According to LDA, K₂BrI in C2/m has a ΔE_f of -1.88 eV per atom.
According to r²SCAN, SiGeO₄ in F4̄3m (superlattice with 1/1 periodicity) has a theoretical band gap E_g of 5.22 eV.
According to PBE+D3(BJ), an atomically thin sheet of Sb₂Se₂Te (parallel-stacked bilayer, Se on top of Se) (remark: doubtful) has an EA of 4.21 eV.
At the TPSS level, HfZrCo₄ in F4̄3m (superlattice with 1/1 periodicity) shows an average volume per atom of 13.2 Å³ per atom.